{"compound": "freestanding ZrO2 membrane with (001) faces and 6 cation layers, derived from the polar oIII polymorph (Pca2_1)", "system": "1×2 slab, polar direction c, coverage of 2 OH⁻ (positive face) and 2 H⁺ (negative face) per 53 Å² cell, 1 substitutional Hf per cell on the Zr sublattice in the negative face's first cation plane", "method": "PBEsol on r2SCAN+rVV10 geometries", "remark": "not checked against measurements", "solution energy (taking up monoclinic HfO2 and giving off monoclinic ZrO2) [eV per Hf]": 0.038}